First-principles data

Within PBE, Nb5Ti3 in Im-3m is found to have a formation energy from the elements of 0.1 eV per atom. Within r2SCAN, SrRh2Sb2 in I4/mmm is found to have a total magnetic moment per atom of 0.2 μB per atom. Within r2SCAN+U, LiNiO8ScV2 in Cm is found to have a total magnetic moment per atom of 0.0 μB per atom. Within HSEsol, KYSiS4 in P21 is found to have a computed Eg^dir of 3.83 eV, a density of 2.79 g/cm^3 and a ΔE vs. competing phases of -41 meV/atom.